{"compound": "quartz (silicon(IV) oxide)", "space_group": "#154", "system": "P_Si–As_Si complex, charge +1, spin 1/2, about C1 symmetry, nucleus: O with 1 Si at 1.65 Å and 1 As at 1.78 Å, 1.78 Å from the atom with the most spin", "method": "HSE06", "remark": "this charge is never the stable one", "net p spin on the atom (in its PAW sphere) [electrons]": 0.205}
{"compound": "a-In–Ga–Zn–O with cation ratio In:Ga:Zn = 5:1:6", "system": "O atom (bonded to 1 Ga and 3 Zn; 2.92 Å from the defect) at interstitial H (charge +1; as a hydroxyl; nearest metals Zn at 2.6 Å, Zn at 2.6 Å, In at 2.6 Å, Zn at 2.8 Å and Zn at 2.8 Å)", "method": "LAK on r²SCAN geometries", "remark": "such values missed their lab check; a learned potential made the glass; includes a lasting rearrangement of the glass", "quadrupole coupling C_Q of ¹⁷O [MHz]": -2.59}
{"compound": "the transition state for diffusion of H into the Ni/Si-terminated NiSi(111) surface", "system": "axes b < a < c, 1.3 H atoms/nm², between its most stable site up to 2.15 Å deep and that 2.15 to 4.3 Å deep", "method": "rev-vdW-DF2", "height of H above the clean surface's top atoms [Å]": -2.79, "distance from H to the nearest Ni [Å]": 1.55, "distance from H to the nearest Si [Å]": 1.75, "Bader charge of H [e]": -0.36}
{"compound": "the gas-phase dissociative ionization e⁻ + VI2 → VI + I⁺ + 2 e⁻", "method": "B2GP-PLYP-D3(BJ)//ωB97X-D3(BJ)", "remark": "not checked against measurements; includes a large, rough spin-orbit shift", "thermochemical threshold energy at 0 K [eV]": 13.66}
{"compound": "amorphous InGaZnO₄ with an amorphous Al₂O₃ overlayer", "system": "O atom (bonded to 3 Al at 1.78 to 1.82 Å; 2.9 Å from the defect's centre; 1.5 Å into the amorphous Al2O3 from the interface) at an O vacancy with added N (charge 0; spin moment 1 μB; 0.6 Å into the amorphous InGaZnO4 from the interface) in a stack", "method": "PBEsol ΔSCF on HSE06 geometries", "remark": "atoms' shifts narrowly missed their lab check; one small model of the interface; the mean of any spin-split line; the band offset between the layers probably has the wrong sign", "core-level O 1s binding-energy shift (relative to the mean line inside the amorphous InGaZnO4 without the defect) [eV]": 1.11}
{"compound": "gaseous HfCl3I⁻", "system": "doublet, anion of: trichloroiodohafnium", "method": "ωB97X-D3(BJ)", "Hf-Cl distance (center to ligand) [Å]": 2.408, "Hf-I distance [Å]": 2.768, "smallest Cl-Hf-Cl angle [degrees]": 98, "largest Cl-Hf-Cl angle [degrees]": 138, "smallest Cl-Hf-I angle [degrees]": 96, "largest Cl-Hf-I angle [degrees]": 138}
{"compound": "gaseous As(SiH3)", "system": "name: (silyl)arsenic", "method": "r²SCAN-D4//ωB97X-D3(BJ)", "remark": "the singlet is spin-contaminated, so the true gap is probably about twice this", "electronic energy of the singlet relative to the triplet [eV]": 0.29}
{"compound": "Ti(NH)Cl(ads) → Ti(NH)(ads) + Cl(ads) on TiN(100) with mixed N/Ti termination", "method": "harmonic transition-state theory on r²SCAN+rVV10//rev-vdW-DF2", "remark": "the same calculation in rev-vdW-DF2 missed its lab check on barriers", "log10 of the forward rate constant in s⁻¹ (200 °C)": -3.6, "log10 of the forward rate constant in s⁻¹ (300 °C)": -0.7, "log10 of the forward rate constant in s⁻¹ (400 °C)": 1.3, "log10 of the backward rate constant in s⁻¹ (300 °C, per site at unit coverages)": 11.8}
{"compound": "m-zirconium(IV) oxide", "system": "V_O–V_O complex, charge +1, spin 1/2, on the O site with 4 Zr at a mean 2.21 Å and the O site with 3 Zr at a mean 2.09 Å, about C1 symmetry", "method": "HSE06", "net spin on all the O atoms [electrons]": 0.32, "net spin on all the Zr atoms [electrons]": 0.68}
{"compound": "gas-phase reaction Rh(C5Me5)(cod) → Rh(C5Me5) + cod", "system": "cod: 1,5-cyclooctadiene", "method": "a collision-limit estimate on ωB97M(2)//PBE0-D3(BJ)", "remark": "not checked against measurements", "log10 of an upper bound on the high-pressure rate constant in s⁻¹ (200 °C)": -25.4, "log10 of an upper bound on the high-pressure rate constant in s⁻¹ (300 °C)": -17.2, "log10 of an upper bound on the high-pressure rate constant in s⁻¹ (400 °C)": -11.6}
{"compound": "gaseous EtC≡CEt⁺", "system": "doublet, cation of: 3-hexyne", "method": "ωB97X-D3(BJ)", "shortest C-H bond length [Å]": 1.098, "longest C-H bond length [Å]": 1.114, "shortest C-C bond length [Å]": 1.252, "longest C-C bond length [Å]": 1.531}
{"compound": "gas-phase dissociative electron attachment e⁻ + PH2(NEt2) → PH(NEt2) + H⁻", "method": "ωB97M-V//ωB97X-D3(BJ)", "remark": "not checked against measurements", "thermochemical threshold energy at 0 K [eV]": 2.34}
{"compound": "O-WF₅*-bearing amorphous Al₂O₃ surface with 7.2 OH per nm², made by O-H* + WF₆ → O-WF₅* + HF", "system": "reaction WF5* + H2 → WHF4* + HF, 1.11 nm² cell", "method": "r²SCAN+rVV10", "remark": "not checked against measurements; one patch of a glass that a learned potential made; the precursor's own reaction is doubtful; the slab has a lower form", "activation barrier (from the adsorbed state) [eV]": 1.70, "transition-state energy (relative to the separated reactants) [eV]": 1.54, "reaction energy (from the separated reactants to the adsorbed products) [eV]": 0.72, "reaction energy (from the separated reactants to the separated products) [eV]": 1.61, "desorption energy of the gaseous product [eV]": 0.89}
{"compound": "extra Mg atom in OSG (SiCOH) with a methyl group on every Si", "system": "charge 0, mean over cells' lowest sites", "method": "r2SCAN", "remark": "not checked against measurements; the glass is a bond-switching model", "solution energy (against bulk Mg) [eV]": 1.00, "solution energy (against a free Mg atom) [eV]": -0.71}
{"compound": "a-SiBCN (8 at.% H, Si₂₈B₂₄N₅₄C₈H₁₀ supercell)", "system": "reaction Si-C + HBr → Si-Br + H-C of one molecule with one Si-C bond, at one 1.77 Å bond picked for a low product, with the attacked Si bonded to 2 N and 1 C, and the leaving C to 1 B and 2 Si at angles of 110° and 117° to the bond, in the product", "method": "r²SCAN+rVV10", "remark": "the glass is a bond-switching model; other bonds change too; the molecule splits at another bond first; the attacked bond doesn't fully break", "Bader charge of the attacked Si [e]": 2.87, "Bader charge of the leaving C [e]": -2.06, "Bader charge of the molecule's Br [e]": -0.70, "Bader charge of the transferred H [e]": 0.07}
{"compound": "amorphous InGaZnO₄ with a low mass density of 5.53 g cm⁻³", "system": "Ga atom (bonded to 4 O; 3.51 Å from the defect) at interstitial H (charge -1; as H on metal; nearest metals In at 1.8 Å, In at 2.3 Å, Ga at 3.2 Å, Zn at 3.5 Å and Ga at 3.5 Å)", "method": "HSE06 on r²SCAN geometries", "remark": "such values missed their lab check; a learned potential made the glass; usually not the lowest form at this charge", "quadrupole coupling C_Q of ⁷¹Ga [MHz]": 15.1}
{"compound": "e + AlBr₂I → I + AlBr₂+ + 2e (dissociative ionization, gas phase)", "method": "B2GP-PLYP-D3(BJ)//ωB97X-D3(BJ)", "remark": "not checked against measurements", "thermochemical threshold energy at 0 K [eV]": 10.91}
{"compound": "bare C54-TiSi2(001)", "system": "RuO4 adsorbed, 1.57 nm² cell", "method": "r²SCAN+rVV10", "remark": "includes a rearrangement of the surface; the adsorbed molecule has a nearly broken bond; the slab has a lower form", "change in the cell's dipole moment on adsorption (positive if its positive end points outward) [e Å]": -0.49, "change in work function on adsorption [eV]": 0.54, "zero-point correction to the adsorption energy [eV]": 0.03, "harmonic entropy of adsorption (250 °C, 1 bar) [J/(mol K)]": -185}
{"compound": "proton bound to O at the 180° domain wall on (100) in tetragonal BaTiO3", "system": "with a and b clamped to SrTiO3, charge +1, defect at (0, 0.5, 0.5) of the non-polar parent's cell, one defect per 65 Å² of wall", "method": "HSE06 on r²SCAN+rVV10 geometries", "remark": "not checked against measurements; uncorrected for its images' field, which can attract the wall", "binding energy to the wall (positive if they attract) [eV]": 0.013, "size of its energy difference between the two domains [eV]": 0.000}
{"compound": "BiY₂O₂", "space_group": "#139", "system": "r2SCAN structure", "method": "LAK", "product ρλ of resistivity and mean free path (constant mean free path, along a) [×10⁻¹⁶ Ω m²]": 17.5, "product ρλ of resistivity and mean free path (constant mean free path, along c) [×10⁻¹⁶ Ω m²]": 8180, "product ρλ of resistivity and mean free path (constant mean free path, from the conductivity's mean over directions) [×10⁻¹⁶ Ω m²]": 26.2}
{"compound": "La substituting for Hf at the 180° domain wall on (010) in ferroelectric orthorhombic (Pca2_1) Hf₀.₅Zr₀.₅O₂", "system": "with the tetragonal pattern kept and the polar layers in register, cations ordered in planes that alternate along c, at -2% biaxial strain across the polar axis, charge -1, defect at (0, 0, 0) of the non-polar parent's cell, one defect per 53 Å² of wall", "method": "HSE06 on r²SCAN+rVV10 geometries", "remark": "not checked against measurements; the periodic cell distorts the wall's potential step; uncorrected for its images' field, which can attract the wall", "size of its energy difference between the two domains [eV]": 0.019}
{"compound": "gas-phase reaction Zn(C2H5)F → ZnHF + C2H4", "method": "rev-vdW-DF2//PBE0-D3(BJ)", "remark": "the same calculation in ωB97M-V missed its lab check on main-group barriers", "activation enthalpy at 298 K (one step) [kJ/mol]": 221.0}
{"compound": "carbon", "space_group": "#227", "system": "Asᵢ defect", "method": "r²SCAN with HSE06 band edges", "remark": "a lower state may be missing; a further charge may be stable", "highest stable charge [e]": 1, "lowest stable charge [e]": 0.00}
{"compound": "dissociation step MoO₂(NH)Cl(ad) → MoO₂Cl(ad) + NH(ad) on β-Mo₂N(001) with mixed Mo/N termination", "method": "harmonic transition-state theory on optB88-vdW//rev-vdW-DF2", "remark": "the same calculation in rev-vdW-DF2 missed its lab check on barriers; the program warned about an electronic state", "log10 of the forward rate constant in s⁻¹ (200 °C)": 2.2, "log10 of the forward rate constant in s⁻¹ (300 °C)": 4.1, "log10 of the forward rate constant in s⁻¹ (400 °C)": 5.5}